ωB97X-D3(BJ) predicts that gaseous IrCp(CO)(CNMe)⁺ (doublet, cation of: carbonyl(cyclopentadienyl)(methyl isocyanide)iridium) has an energy of zero-point vibrations of 3.882 eV.

rev-vdW-DF2 gives decomposition of adsorbed Al(CH2CHCH2)(CH3) to adsorbed Al(CH2CHCH2) and adsorbed CH3 on Al/Ni-terminated NiAl(110) (remark: this method puts whole depositions too far uphill) a surface reaction energy ΔE, each adsorbate in its own cell of 0.51 eV.

r2SCAN-D4//ωB97X-D3(BJ) gives the appearance of H⁺ from gaseous RuH(PF3) under electron impact (co-products: Ru(PF3) + 2 e⁻) (remark: not checked against measurements) a thermochemical threshold at 0 K of 16.47 eV.

transition-state theory on HSE06-D3(BJ)//r2SCAN+rVV10 predicts that the reaction N-H* + HfI4 → N-HfI3* + HI on amorphous Si3N4 surface with 4.3 NH2 nm⁻² and 4.3 NH nm⁻² (1.16 nm² cell, gas at 10 Pa) (remark: not checked against measurements; its edge-sharing tetrahedra may be unusually reactive; one patch of a glass that a learned potential made; other bonds change too; the adsorbed by-product has given its proton to another atom; the slab has a lower form) has an Arrhenius desorption energy E_des of the gaseous product, T = 250 °C of 1.00 eV and a lg(k_des/s⁻¹) for gaseous product desorption, T = 250 °C of 6.2.

harmonic transition-state theory on r2SCAN+rVV10//rev-vdW-DF2 predicts that the reaction CH2C(C)CH2* → CH2C(C)CH* + H* on Ru(0001) (remark: the same calculation in rev-vdW-DF2 missed its lab check on barriers) has a log10 kf(200 °C) in s⁻¹ of 7.7, a log10 kf(300 °C) in s⁻¹ of 8.7, a log10 kf(400 °C) in s⁻¹ of 9.4 and a log10 of the site-normalized backward rate constant in s⁻¹ at unit coverages, 300 °C of 8.0.

optB88-vdW//rev-vdW-DF2 gives splitting of CCH2CH2CCCH2CHC* into CCH2CH2C* and CCH2CHC* on the (211) face of iridium with preadsorbed oxygen at 3.7 × 10¹⁴ cm⁻² (1.09 nm² cell) (remark: not checked against measurements; the layer rearranges into a higher form than its reference, and a lower one may exist) a surface reaction energy ΔE, each adsorbate in its own cell of -0.39 eV.

HSE06 on r2SCAN geometries predicts that a Ga atom (bonded to 4 O; 2.54 Å from the defect) at interstitial H (charge +1; as a hydroxyl; nearest metals Ga at 2.3 Å, Zn at 2.5 Å, Ga at 2.5 Å, Ga at 2.5 Å and Zn at 2.8 Å) in amorphous In-Ga-Zn oxide (In:Ga:Zn = 1:4:1) (remark: such values missed their lab check; a learned potential made the glass) has a ⁷¹Ga quadrupolar coupling constant C_Q of 16.7 MHz.

RPBE ΔSCF on r2SCAN+rVV10 geometries predicts that a C atom (bonded to 2 H, O and C; one of 2 alike) of gaseous diethyl ether (Et2O) (isolated molecule) has a C 1s CEBE (vs. vacuum, calibrated to one measured line) of 291.90 eV and a C 1s binding energy shift relative to C bonded to 4 H in gas-phase CH4 of 1.06 eV.

HSE06 on r2SCAN+rVV10 geometries predicts that an isolated slab with 6 metal-atom layers built from bulk P21/c HfO2 in the (010) orientation (with 1 × (O replaced by 2 Cl) on each face per 26 Å² cell) (remark: not checked against measurements; the k-mesh can miss a band edge) has an ionisation potential averaged over the two faces of 8.93 eV, an EA (average of both surfaces) of 3.56 eV and a calculated VBM–CBM gap (counting any surface states) of 5.37 eV.

B3LYP-D4/C-PCM with no outer waters predicts that the [Ni(C4H13N3)(H2O)3]²⁺ complex in water (octahedral, triplet, ligand bound by 3 amine N; ligand, in any protonation state: diethylenetriamine) has a distance from the Ni center to the coordinated amine nitrogen of 2.093 Å, a shortest Ni–O(water) distance of 2.132 Å and a longest Ni–OH2 bond length of 2.160 Å.

HSE06 ΔSCF on r2SCAN geometries gives an O atom (of a hydroxyl; neighbours In at 2.27 Å (which has 4 O), In at 2.32 Å (5 O), In at 2.34 Å (5 O); H at 0.993 Å; 0.99 Å from the defect) at interstitial H (charge -1; as a hydroxyl; nearest metals In at 2.6 Å, In at 2.7 Å, In at 2.8 Å, In at 2.8 Å and In at 3.1 Å) in a-In2O3 (remark: a learned potential made the glass; it may ionize in a larger cell; metals trap two of the electrons, and in HSE06 such forms are almost never as stable as charge +1; includes a lasting rearrangement of the glass; without the cell's charged background, about 0.2 eV higher per unit of positive charge) a ΔBE(O 1s) relative to the O mean in the defect-free film of 1.31 eV.

transition-state theory on r2SCAN+rVV10 gives the reaction O-H* + Hf(OiPr)4 → O-Hf(OiPr)3* + iPrOH (Hf(OiPr)4 = tetraisopropoxohafnium) at a full inhibitor layer of bis(dimethylamino)dimethylsilane (bound by SiMe2(NMe2)2 + H* → SiC4H12N* + C2H7N; 2.1 per nm²) on amorphous SiO2 with 4.1 OH per nm² (1.45 nm² cell, gas at 10 Pa) (remark: not checked against measurements; an unconfirmed saddle; one patch of a glass that a learned potential made; the separated products may be too high; the slab has a lower form; with estimated vibrations) a log10(r_net / s⁻¹) per site at 150 °C, competing reactions neglected of -2.6, a log10(r_net / s⁻¹) per site at 250 °C, competing reactions neglected of -3.1 and a log10(r_net / s⁻¹) per site at 350 °C, competing reactions neglected of -3.3.